Simulation summary

| Compound | Symmetry | System | Theory | Remark | Result | experiment |
|---|---|---|---|---|---|---|
| Sr2ScNbO6 | P4/mmm | - | MACE-MPA-0 (machine-learned potential) | - | frequency of the lowest Γ-point optical mode (negative values denote imaginary frequencies) -168.2 cm-1 | - |
| wurtzite lithium fluoride | - | - | GW (G0W0@LDA) | - | calculated band gap E_g 12.9 eV | LiF (Fm-3m): band gap = 13.7 eV (single crystal, optical absorption) |
| Ga6P2AsSb3 | Pm | - | PET-MAD-S 1.6 (machine-learned potential) | - | frequency of the lowest Γ-point optical mode (negative values denote imaginary frequencies) 49.63 cm-1 | - |
| CdHgS2 | R3m | - | DFT (PBE) | - | calculated band gap E_g 0.0 eV | - |
| Pd2Ni2GeSi3 | Pm | +1.5% biaxial strain in the (001) plane, other dimensions held | DFT (PBEsol) | - | mean density of states in a window of roughly ±0.2 eV centred on E_F 0.325 states/eV per atom; energy relative to the unstrained structure 6.896 meV per atom; average of the two in-plane principal stresses (tension taken as positive) 5.321 GPa | - |
| NaCuCl2 | R-3m | - | r2SCAN+rVV10 | - | atomic volume 18 Å3/atom | - |
| InAlGa2S6 | Cm | -1.5% uniaxial strain along [010] | DFT (PBEsol) | doubtful | hole effective mass m_h* harmonically averaged over directions 1.600 mₑ | - |
| Mg2Zn2S3Se | Amm2 | +2% biaxial strain in the (100) plane, other dimensions held | optB88-vdW | - | hole effective mass m_h* harmonically averaged over directions 0.505 mₑ; energy relative to the unstrained structure 7.455 meV per atom; average of the two in-plane principal stresses (tension taken as positive) 2.509 GPa | - |
| Zn2Cl3Br | P3m1 | - | DFT-LDA | - | conduction-band effective mass 0.31 mₑ | - |
| WSiC2 | P3m1 | -0.75% biaxial strain in the (0001) plane | MACE-MPA-0 (machine-learned potential) | - | atomic volume 11 Å3/atom | - |
| Pd7Ni2Cu19 | P4/mmm | - | DFT (PBE) | - | ΔE_f -0.1 eV/atom | - |
| Ti3Hf2W3Si8 | Pmm2 | - | PET-OMat-S (machine-learned potential) | - | K_0 155 GPa | - |